Calculated properties

[DFT-HSE06] Ti₂WRh, (110)-oriented film, around 9 Å in thickness: density of states within about 0.2 eV of the Fermi level = 0.709 states/eV per atom
[r2SCAN+SOC] Ba5Zn4Ga (space group P4/mmm): density of states within about 0.2 eV of the Fermi level = 0.703 states/eV per atom
[DFT-r2SCAN] BaIr2BAs (space group I4mm), (100) surface, 6.0 Å film (remark: doubtful): density of states within about 0.2 eV of the Fermi level = 0.402 states/eV per atom
[DFT-PBEsol] TaN (tantalum nitride) (space group P6̄2m), (101̄0) facet, thickness t = 12.0 Å: density of states within about 0.2 eV of the Fermi level = 0.343 states/eV per atom
[DFT-r2SCAN] D022 MoNi3 (space group I4/mmm), (100) surface, 3.5 Å film: density of states within about 0.2 eV of the Fermi level = 1.530 states/eV per atom
[r2SCAN+SOC] SrRuP (space group P4/nmm), (100) surface, 4.0 Å film: density of states within about 0.2 eV of the Fermi level = 0.815 states/eV per atom
[vdW-DF3-opt1] NbIr2Cu (space group I4/mmm), (100) surface, 7.9 Å film: density of states within about 0.2 eV of the Fermi level = 0.892 states/eV per atom
[DFT-r2SCAN] Zr₃Pt₃ZnAl₂, (010)-oriented film, t_film ≈ 12 Å, surface ∥ parent {10-10}_hex: density of states within about 0.2 eV of the Fermi level = 0.635 states/eV per atom
[DFT-HSE06] Hf₅C₄N(001) slab (space group I4/m), thickness t = 6.9 Å: density of states within about 0.2 eV of the Fermi level = 0.124 states/eV per atom
[DFT (LDA)] YCu₂As₂(112̄0) slab (space group P3̄m1), thickness t = 4.0 Å: density of states within about 0.2 eV of the Fermi level = 0.635 states/eV per atom
[DFT-PBEsol] Ca2LaRh (space group Cmcm), (110) surface, 3.7 Å film: density of states within about 0.2 eV of the Fermi level = 0.961 states/eV per atom
[DFT-r2SCAN] NbVB(001) slab (space group I4/mmm), thickness t = 13.0 Å: density of states within about 0.2 eV of the Fermi level = 0.694 states/eV per atom
[DFT (LDA)] NpRu₂Si₂(100) slab (space group I4/mmm), thickness t = 8.2 Å: density of states within about 0.2 eV of the Fermi level = 2.282 states/eV per atom, spin polarisation near the Fermi level = 73.17 %
[DFT-PBEsol] Mg3La3PdAu2 (space group P-62m), (10-10) surface, 20.1 Å film: density of states within about 0.2 eV of the Fermi level = 0.880 states/eV per atom
[DFT-HSE06] Ba₄Sr₂Ca₃(001) slab (space group C2/m), thickness t = 9.9 Å: density of states within about 0.2 eV of the Fermi level = 1.129 states/eV per atom
[DFT-HSE06] Zr₂TaFe(110) slab (space group P4mm), thickness t = 10.9 Å: density of states within about 0.2 eV of the Fermi level = 0.528 states/eV per atom, spin polarisation near the Fermi level = 0.11 %, largest spin moment on one atom = 2.684 μB